Crystal	Space group	System	Theory	Λ_median of heat-carrying phonons [nm]	Thermal-conductivity-weighted median phonon group velocity [km/s]	Thermal-conductivity-weighted median phonon lifetime [ps]
Y4Al2O9	P21/c	at 300 K	DFT (r2SCAN)	29	3.4	8.0
trigonal MnMgTeO6	P312	evaluated at temperature T = 300 K	r²SCAN+U	50	3.7	11
orthorhombic CrSnO4B	Pnma	evaluated at temperature T = 300 K	r²SCAN+U	120	3.2	35
AgGeF6	P-1	at 300 K	DFT (r2SCAN)	12	2.4	4.9
Ba2InOsO6	Fm-3m	at 300 K	DFT (r2SCAN)	18	2.9	7.4
tetragonal RuFeO4	I41md	evaluated at temperature T = 600 K	r²SCAN+U	23	3.8	5.2
SrGa2S4	Fddd	at 300 K	DFT (r2SCAN)	74	2.5	24
orthorhombic MgCaBaSb2	Cmc21	evaluated at temperature T = 600 K	r²SCAN+rVV10	14	2.0	5.9
In3AlO6	R-3	at 300 K	DFT (r2SCAN)	130	3.3	33
ilmenite SnCdO3	-	evaluated at temperature T = 600 K	DFT (r2SCAN)	32	2.8	9.3
tetragonal CuAg2AsS4	I-4	evaluated at temperature T = 300 K	DFT (r2SCAN)	2.4	1.4	2.3
tetragonal GeS2	I-42d	evaluated at temperature T = 300 K	DFT (r2SCAN)	37	2.1	16
monoclinic TiLa2CaO6	P21/c	evaluated at temperature T = 300 K	DFT (r2SCAN)	40	3.1	11
orthorhombic ZnBaOSe	Cmcm	evaluated at temperature T = 300 K	DFT (r2SCAN)	11	2.1	5.2
trigonal Cu2BaGeS4	P3121	evaluated at temperature T = 300 K	DFT (r2SCAN)	58	2.5	17
rhombohedral MgZn3C4O12	R-3	evaluated at temperature T = 600 K	DFT (r2SCAN)	7.9	3.4	2.0
monoclinic TaAlCa2O6	P21/c	evaluated at temperature T = 300 K	DFT (r2SCAN)	37	3.7	9.2
Bi2NiZrO6	P21/c	at 300 K	r²SCAN+U	2.6	1.9	2.3
BiI3-type FeCl3	-	evaluated at temperature T = 600 K	r²SCAN+U+rVV10	9.0	2.3	3.4
Ba5(BO3)3F	Pnma	at 300 K	DFT (r2SCAN)	11	1.9	6.4
monoclinic VNbO4	P2/c	evaluated at temperature T = 600 K	r²SCAN+U	12	3.6	3.0
rhombohedral Ba7FeB6O18	R-3	evaluated at temperature T = 300 K	r²SCAN+U	15	2.0	7.4
monoclinic Ga2Te5	C2/m	evaluated at temperature T = 300 K	r²SCAN+rVV10	24	1.4	17
monoclinic Ga2MgTeO6	C2/c	evaluated at temperature T = 600 K	DFT (r2SCAN)	21	2.9	6.2
Cu3Au-type Ir3V	-	evaluated at temperature T = 300 K	DFT (r2SCAN)	14	2.1	7.5
hexagonal Y2O3	P-3m1	evaluated at temperature T = 300 K	DFT (r2SCAN)	12	3.9	3.2
triclinic MoLuO4Cl	P-1	evaluated at temperature T = 600 K	DFT (r2SCAN)	9.2	2.4	3.4
O1-NiO2	-	evaluated at temperature T = 300 K	r²SCAN+U+rVV10	200	5.4	27
monoclinic W2AgYO8	P2/c	evaluated at temperature T = 300 K	DFT (r2SCAN)	1.4	1.9	0.76
tetragonal Zn2HgMg2Se5	I-4m2	evaluated at temperature T = 300 K	r²SCAN+rVV10	13	1.7	7.9
orthorhombic FeLi3N2	Ibam	evaluated at temperature T = 600 K	DFT (r2SCAN)	5.7	5.4	1.1
cubic CdMg3S4	P-43m	evaluated at temperature T = 600 K	DFT (r2SCAN)	37	2.9	15